HSEsol gives KBS2 [I-42d] a theoretical least direct gap of 3.91 eV, a density of 2.60 g/cm³ and an energy above competing phases of 171 meV/atom.
r²SCAN gives Li2MgS2 [P3m1] a theoretical least direct gap of 3.86 eV.
r2SCAN+U predicts that Ni2(PO4)Cl [I41/amd] has a theoretical least direct gap of 2.92 eV.
Experimentally, PbF2 (Fm-3m) has a band gap of 5.0 eV (cubic). HSE gives fluorite-type lead(II) fluoride a theoretical least direct gap of 5.86 eV.
r2SCAN+rVV10 predicts that As₂Cs₂V [Ibam] has a theoretical least direct gap of 0.16 eV.
HSE gives CaLi₂Te₂ [P-3m1] a theoretical least direct gap of 3.92 eV.
GGA-PBE predicts that rubidium tetrachloromanganate(II) [P2₁/m] has a theoretical least direct gap of 2.77 eV.
r2SCAN+U predicts that perovskite rubidium cobalt fluoride has a theoretical least direct gap of 3.91 eV.
r2SCAN+U predicts that Fe₈Ge₃O₁₆ [Cm] has a theoretical least direct gap of 0.39 eV.
r2SCAN+U+rVV10 predicts that WMoCl6 [C2] has a theoretical least direct gap of 3.65 eV.
Measurements on PbCO3 (Pnma) find a band gap of 4.4 eV. HSE predicts that lead carbonate [R3m] has a theoretical least direct gap of 4.85 eV.
When RbMnF3 (Pm-3m) is measured, the density is 4.317 g/cm³ (cubic perovskite, 300 K, X-ray density). HSE gives cubic perovskite rubidium manganese fluoride a theoretical least direct gap of 5.56 eV and a density of 4.25 g/cm³.